Simulation summary

1. ZrNbW₄ [F4̄3m], Fe at the W position (Fe_W), site fraction 1/16: PBEsol energy of substitution 0.23 eV
2. Ir₄InSe₈ [I4̄m2], Pt at the Ir position (Pt_Ir), site fraction 1/8: r2SCAN energy of substitution -0.49 eV
3. Y₂ScInN₄ [C2/m], Sn at the In position (Sn_In), site fraction 1/4: r2SCAN energy of substitution 1.21 eV
4. K<sub>3</sub>Ta<sub>2</sub>PbO<sub>9</sub> [P-3m1, #164], Rb atom occupying a K lattice site (site 1 of 2), 1 in 6: r²SCAN-L (remark: doubtful: it includes the strain energy of another functional's geometry) energy of substitution 0.29 eV